Calculated properties

Calculations on Fe4HoGe2 (space group P42/mnm, #136) with r2SCAN meta-GGA yield a volume of 15.1 Å³ per atom.
With r2SCAN meta-GGA, we obtain for AuI2 (space group P-1, #2) an electron-phonon coupling λ with 0.05 electrons per atom in r2SCAN of 0.484, a logarithmic mean energy of the phonons that couple with 0.05 electrons per atom in r2SCAN of 5.5 meV, a superconducting temperature by anisotropic theory with 0.05 electrons per atom in r2SCAN of 0.7 K and a superconducting temperature with 0.05 electrons per atom in r2SCAN of 0.6 K.
With anisotropic Eliashberg theory in r2SCAN, we obtain for ScZrN2 (space group R-3m) (spin-orbit: if heavy) a superconducting temperature by anisotropic Eliashberg theory in r2SCAN, with any correction for spin-orbit coupling of 4.1 K.
Calculations on CaTeO3 (space group P21, #4) with HSE06 hybrid DFT yield a calculated band gap of 4.13 eV.
With r2SCANh, we obtain for InCu2Se3 (space group Cc, #9) a volume of 22.9 Å³ per atom.
In experiments on InNaSi2O6 (C2/c), the density is 4.13 g/cm³ (pyroxene, calculated from X-ray cell). Calculations on InNaSi2O6 (space group C2/c, #15) with HSE06 hybrid DFT yield a calculated least direct gap of 5.70 eV, a calculated band gap with spin-orbit coupling of 5.58 eV, a density of 4.11 g/cm³ and an energy above competing phases of -13 meV/atom.
With r2SCAN meta-GGA, we obtain for Zr8C4O3 (space group C2/m, #12) a bulk modulus of 201 GPa.
Calculations on Cd2MgO3 (space group Cmc21, #36) with r2SCAN meta-GGA yield a bulk modulus of 111 GPa.
With r2SCAN meta-GGA, we obtain for the (10-11) surface of Sr2PdGa3 (space group P6/mmm) a surface energy of 0.85 J/m².
With r2SCAN+U, we obtain for Fe2P3O10 (space group P21/m, #11) a shear modulus of 47 GPa and a Young's modulus of 123 GPa.
Calculations on monazite-type LaAsO4 (010) (space group P21/c, #14) with r2SCAN meta-GGA yield a surface energy of 0.63 J/m².
With Boltzmann equation in r2SCAN, we obtain for Cr4GeS8 (space group F-43m, #216) (remark: without scattering by spins) a ratio of the best direction's lattice thermal conductivity to the worst's at 300 K by the Boltzmann equation in r2SCAN of 1.00, a lattice thermal conductivity in its worst direction at 300 K by the Boltzmann equation in r2SCAN of 13.21 W/(m K) and a mean lattice thermal conductivity in r2SCAN at 300 K of 13.21 W/(m K).